RPBE//r2SCAN+rVV10 predicts that the reaction Ir(acac)3 → C15H20IrO6* + H* (by C-H scission; Ir(acac)3 = tris(acetylacetonato)iridium) on clean Ru(0001) (supercell area of 1.57 nm²) (remark: r2SCAN+rVV10 missed its lab check on barriers; crowded by its periodic images; the adsorbed molecule has a nearly broken bond) has a surface reaction barrier starting from the adsorbed state of 0.52 eV. optB88-vdW//r2SCAN+rVV10 predicts that the reaction O-H* + AlH3(NMe3) → O-AlH2(NMe3)* + H2 (AlH3(NMe3) = trihydrido(trimethylamine)aluminium) at a full inhibitor layer of (dimethylamino)trimethylsilane (bound by SiMe3(NMe2) + H* → SiC3H9* + C2H7N; 2.8 per nm²), less one molecule per cell, on a-SiO2 (4.1 OH/nm²) (supercell area of 1.45 nm²) (remark: not checked against measurements; one patch of a glass that a learned potential made; the slab has a lower form) has a transition-state energy referenced to the reactants at infinite separation of 0.08 eV, a surface reaction barrier starting from the adsorbed state of 0.91 eV, a transition-state energy difference between the inhibited and uninhibited surfaces (inhibited − uninhibited, each at its best site) of 0.98 eV, a reaction energy from the separated reactants to the adsorbed products of -1.71 eV and an energy of the separated products relative to the separated reactants of -1.89 eV. transition-state theory on r2SCAN+rVV10 predicts that the reaction [C2H5O]* + MoO2Cl2 → Cl* + [C2H5O]MoO2Cl* at a full inhibitor layer of ethanol (bound by EtOH → C2H5O* + ½ H2; 6.7 per nm²) on bare W(110) (1.48 nm² cell, gas at 10 Pa) (remark: not checked against measurements; a lower path may exist; from a constrained structure, not a true saddle; the adsorbed precursor is ionized, so this holds only at about one per cell; the top may be a constrained point on the way into the layer; with estimated vibrations) has a log10 of the prefactor of the reaction from the adsorbed state in s⁻¹ at 400 °C of 12.2. transition-state theory on rev-vdW-DF2//r2SCAN+rVV10 predicts that the reaction [C6H6N]* + InMe3 → Me* + [C6H6N]InMe2 (InMe3 = trimethylindium) at a full inhibitor layer of aniline (bound by aniline + OH* → C6H6N* + H2O; 4.2 per nm²), less one molecule per cell, on a-HfO2 (6.7 OH/nm²) (surface cell area 1.19 nm², p = 10 Pa) (remark: not checked against measurements; from a constrained structure, not a true saddle; one patch of a glass that a learned potential made; the products lie above the transition state; with estimated vibrations) has a log₁₀ of the net reaction rate per surface site (s⁻¹) at 150 °C, side reactions ignored of -8.5, a log₁₀ of the net reaction rate per surface site (s⁻¹) at 250 °C, side reactions ignored of -7.4 and a log₁₀ of the net reaction rate per surface site (s⁻¹) at 350 °C, side reactions ignored of -6.6.